Simulation summary

formula	system	theory	remark	result
(111)-oriented silicon with H termination (1 H per surface Si)	reaction Si-H* + AlCl3 → Si-AlCl2* + HCl (ligand exchange on a hydrogen-ended surface), slab area 1.15 nm² per cell	transition-state theory on r2SCAN+rVV10	not checked against measurements	log10 of the number of barrier crossings per second per free site from the gas at 1 Torr and 100 °C -10.4; log10 of the number of barrier crossings per second per free site from the gas at 1 Torr and 200 °C -7.8; log10 of the number of barrier crossings per second per free site from the gas at 1 Torr and 300 °C -6.1; log10 of the number of barrier crossings per second per free site from the gas at 1 Torr and 400 °C -4.8; base-10 log of the elementary-step rate constant, in s⁻¹, from the adsorbed initial state at 100 °C -7.2; base-10 log of the elementary-step rate constant, in s⁻¹, from the adsorbed initial state at 200 °C -3.0
hydroxylated α-cristobalite SiO2(101) with 4.9 single silanols per nm²	reaction O-Mo(NtBu)2(NMe2)* + H2O → O-Mo(NtBu)(NHtBu)(NMe2)(OH)* (addition across a double bond; following O-H* + Mo(NtBu)2(NMe2)2 → O-Mo(NtBu)2(NMe2)* + HNMe2; the grafted Mo is bonded to one O of the surface), periodic surface cell, 1.63 nm²	transition-state theory on ωB97M-V//r2SCAN+rVV10	not checked against measurements	log10 of the number of barrier crossings per second per free site from the gas at 1 Torr, 100 °C -10.4; log10 of the number of barrier crossings per second per free site from the gas at 1 Torr, 200 °C -7.8; log10 of the number of barrier crossings per second per free site from the gas at 1 Torr, 300 °C -6.0; log10 of the number of barrier crossings per second per free site from the gas at 1 Torr, 400 °C -4.8; log10[k(100 °C)/s⁻¹], starting from the adsorbed state -3.2; log10[k(200 °C)/s⁻¹], starting from the adsorbed state -0.2
otherwise H-terminated 4H-SiC(0001) with bilayer steps	reaction C2H2(g) → C2H2* (addition to dangling bonds; one C atom bonds to the bare site) at a bare C atom at a step's edge, H adsorbed on a neighbouring C atom, 2.62 nm² slab cell	transition-state theory on HSE06-D3(BJ)//r2SCAN+rVV10	r2SCAN+rVV10 missed its lab check on barriers	log10 of the number of barrier crossings per second per free site from the gas at 1 Torr, 1100 °C 3.0; log10 of the number of barrier crossings per second per free site from the gas at 1 Torr, 1350 °C 3.2; log10 of the number of barrier crossings per second per free site from the gas at 1 Torr, 1600 °C 3.3
pristine GaAs(001) c(4×4)β	reaction H2O(g) → OH* + H* (dissociative adsorption) at the two atoms of one dimer (bare As and bare As), central dimer of the block, 1.28 nm² surface cell	transition-state theory on RPBE//r2SCAN+rVV10	r2SCAN+rVV10 missed its lab check on barriers	log10 of the number of barrier crossings per second per free site from the gas at 1 Torr, 400 °C -12.9; log10 of the number of barrier crossings per second per free site from the gas at 1 Torr, 550 °C -10.0; log10 of the number of barrier crossings per second per free site from the gas at 1 Torr, 700 °C -7.9